First-principles data

## SmNiGa [Pnma]
r²SCAN results
unscreened plasma energy of free electrons: 3.14 eV
least unscreened plasma energy over polarisations: 2.89 eV
lowest plasmon: 13.98 eV
plasmonic quality −ε1/ε2 at 633 nm: 0.03
sunlight absorbed by an opaque piece: 41 %
daylight through a 10 nm film: 27 %

## tantalum hemicarbide [Pbcn]
r²SCAN results
reflectance (450 nm): 47 %
reflectance (550 nm): 49 %
reflectance (633 nm): 51 %
reflectance (650 nm): 51 %

## CaYAgTe3 [P21/m]
r²SCAN+rVV10 results
electron mass (at 4° from a): 0.24 m_e
electron mass (along b): 0.30 m_e
electron mass (at 4° from the normal to the ab plane): 1.8 m_e

## CaHfNi2 [P4/mmm]
r²SCAN results
unscreened plasma energy of free electrons: 4.61 eV
least unscreened plasma energy over polarisations: 3.92 eV
lowest plasmon: 12.66 eV
plasmonic quality −ε1/ε2 at 633 nm: 0.15
sunlight absorbed by an opaque piece: 41 %
daylight through a 10 nm film: 37 %

## AgCu<sub>3</sub>Cr<sub>4</sub>O<sub>12</sub> [Im-3]
r²SCAN+U results
shear modulus: 103 GPa
Young's modulus: 269 GPa
Poisson ratio: 0.30
density: 6.13 g/cm³
hydrostatic bulk modulus: 226 GPa
universal anisotropy index: 0.03

## Sr<sub>2</sub>AcNpN<sub>4</sub> [P2/m]
r²SCAN results
field gradient Vzz (Ac): -60.4 ×10²¹ V/m²
field gradient's asymmetry (Ac): 0.63

## TiV2As3 [Pmc21]
r²SCAN results
states at the Fermi level per eV per atom of its element (Ti 3d): 0.49
states at the Fermi level per eV per atom of its element (V 3d): 0.38
states at the Fermi level per eV per atom of its element (As 4s): 0.003
states at the Fermi level per eV per atom of its element (As 4p): 0.087

## FrBi2S4 [P-1]
r²SCAN+rVV10 results
energy above hull: 31 meV/atom
density: 6.15 g/cm³
formation energy with spin-orbit coupling: -0.594 eV/atom

## Fe<sub>13</sub>Co<sub>2</sub> [C2/m]
r²SCAN results
magnetisation: 2.54 T
spin polarisation at Fermi level: -63 %

## Rb<sub>4</sub>Y<sub>3</sub>PuO<sub>8</sub> [R-3m]
r²SCAN results
energy of formation: -2.88 eV/atom

## K<sub>6</sub>LiFe<sub>24</sub>S<sub>26</sub>Cl [Pmm2]
r²SCAN results
volume: 19.8 Å³/atom

## Zr<sub>2</sub>MoRu<sub>5</sub>B<sub>2</sub> [P4/mbm]
r²SCAN results
mean Bader charge (Zr): 1.71 e
mean Bader charge (Mo): 0.67 e
mean Bader charge (Ru): -0.67 e
mean Bader charge (B): -0.38 e

## Ti<sub>4</sub>GeSiC<sub>2</sub> [P-6m2]
r²SCAN results
unscreened plasma energy of free electrons: 4.43 eV
least unscreened plasma energy over polarisations: 3.43 eV
lowest plasmon: 17.40 eV
sunlight absorbed by an opaque piece: 47 %
daylight through a 10 nm film: 25 %
width of hyperbolic range: 0.00 eV

## ZrRu3Ga2 [P-3m1]
r²SCAN results
mean Bader charge (Zr): 1.63 e
mean Bader charge (Ru): -0.75 e
mean Bader charge (Ga): 0.31 e

## stannite Cu<sub>2</sub>HgSiTe<sub>4</sub> [I-42m]
r²SCAN+rVV10 shifted to the HSE06 gap results
refractive index at long wavelengths: 3.42
electronic permittivity: 11.7
refractive index at 589 nm: 4.17
birefringence at long wavelengths: 0.011
birefringence at 589 nm: 0.130
onset of direct absorption at 1 per μm: 0.93 eV

## C4H6EuN3O7 [P3221], 151Eu Mössbauer spectrum
r²SCAN+rVV10 results
isomer shift against EuF3 (Eu): 1.0 mm/s